Simulation summary

pyroxene-type BiGaO3, at 300 kelvin / r2SCAN / median speed (heat carriers along the worst direction): 1.3 km/s / median lifetime (heat carriers along the worst direction): 8.7 ps
PbSnS3 (space group Pnma), at 600 K / r2SCAN+rVV10 / median speed (heat carriers along the best direction): 1.4 km/s / median lifetime (heat carriers along the best direction): 4.1 ps
PrBi2O4I (space group P4/mmm), at 300 kelvin / r2SCAN / median speed (heat carriers along the best direction): 1.6 km/s / median lifetime (heat carriers along the best direction): 10 ps
WO(P2O7) (space group C2/m), at 300 kelvin / r2SCAN+rVV10 / median speed (heat carriers along the worst direction): 2.1 km/s / median lifetime (heat carriers along the worst direction): 31 ps
GaS2 (space group P-1), at 300 kelvin / r2SCAN+rVV10 / median speed (heat carriers along the best direction): 2.1 km/s / median lifetime (heat carriers along the best direction): 10 ps
BaCe2O4 (space group Pnma), at 300 kelvin / r2SCAN+U / median speed (heat carriers along the worst direction): 1.9 km/s / median lifetime (heat carriers along the worst direction): 15 ps
AgGaAl4S8 (space group P-42m), at 600 kelvin / r2SCAN / median speed (heat carriers along the best direction): 1.7 km/s / median lifetime (heat carriers along the best direction): 2.5 ps
SrAl2GeO6 (space group C2/c), at 300 kelvin / r2SCAN / median speed (heat carriers along the worst direction): 1.8 km/s / median lifetime (heat carriers along the worst direction): 4.7 ps
ScPSe2S2 (space group P-1), at 300 kelvin / r2SCAN+rVV10 / median speed (heat carriers along the best direction): 2.1 km/s / median lifetime (heat carriers along the best direction): 13 ps
SrBiO2Br (space group Cmcm), at 600 kelvin / r2SCAN / median speed (heat carriers along the worst direction): 1.3 km/s / median lifetime (heat carriers along the worst direction): 9.5 ps
CoMnSeO6 (space group C2/c), at 600 kelvin / r2SCAN+U / median speed (heat carriers along the best direction): 3.2 km/s / median lifetime (heat carriers along the best direction): 3.8 ps
AlPoBr (space group P21/c), at 300 kelvin / r2SCAN+rVV10 / median speed (heat carriers along the best direction): 1.1 km/s / median lifetime (heat carriers along the best direction): 9.6 ps